Calculated properties

| Compound | Symmetry | Case | Functional | Remark | Result |
|---|---|---|---|---|---|
| PbCdO₂ | Pmma | - | PBE+D3(BJ) | doubtful | electronic density of states near the Fermi level (within about 0.2 eV) 0.059 states/eV per atom |
| Sb₂Te₂Se | - | two-dimensional (2D) nanosheet | revPBE | - | valence band maximum below the vacuum level 4.83 eV |
| WMoS2Te2 | P3m1 | - | GW (G₀W₀@PBE) | doubtful: the k-points may have missed a band edge, or a crossing of bands | computed energy band gap 0.69 eV |
| SrScIr₄ | F4̄3m | - | MS2 | - | electronic density of states near the Fermi level (within about 0.2 eV) 0.864 states/eV per atom |
| K3BaSe2I | P4/mmm | on the lattice of K3BaSe2Br | optB88-vdW | - | computed min. direct gap 0.759 eV |
| ZrP₂S₆ | Fdd2 | (100) plane strained biaxially by +2.4% | DFT-PBEsol | - | volume per atom 28.1 Å3/atom |
| Ta₂NbPO₁₀ | Amm2 | - | DFT-PBE | - | volume per atom 15.6 Å3/atom |
| NiPt | R-3m | +2% biaxial strain in the (0001) plane, other dimensions held | DFT-PBE | doubtful | strain energy 16.19 meV/atom |
| CuAsSe₂ | R3m | - | SevenNet-0 (machine-learned potential) | doubtful: it relaxed to a cell whose proportions differ from the given one's by over 8% | volume per atom 24.8 Å3/atom |
| CrSSe | P3m1 | - | rev-vdW-DF2 | - | cell parameter a 3.391 angstrom; unit-cell parameter c 22.00 angstrom; mass per unit volume 4.942 g/cc; average nearest-neighbour interatomic distance 2.395 angstrom; minimum first-shell coordination distance d_min of Cr 2.318 angstrom; longest Cr bond length in the first coordination shell 2.504 angstrom |
| B₆N₅As | R32 | - | rVV10 | - | volume per atom 10.9 Å3/atom |
| Ga5InN6 | P3m1 | +1% biaxial strain in the (0001) plane | DFT-PBE | - | directionally averaged hole effective mass (harmonic mean) 0.482 m₀; strain energy 2.618 meV/atom; mean in-plane stress σ_∥ (positive = tensile) 3.337 GPa |
| Sr₂AsF | P4/mmm | (001) plane strained biaxially by -3% | DFT (LDA) | - | volume per atom 23.4 Å3/atom |
| ZrNb2TaSi8 | C222 | +3.6% biaxial strain in the (001) plane | DFT-PBE | - | volume per atom 16.0 Å3/atom |
| Rb2LiRhCl6 | P-3m1 | - | DFT-PBE | doubtful: it includes the strain energy of another functional's geometry | formation enthalpy -1.47 eV per atom |
| příbramite (CuSbSe₂) | - | (010) plane strained biaxially by -3% | PET-OMAD-S (machine-learned potential) | - | volume per atom 22.3 Å3/atom |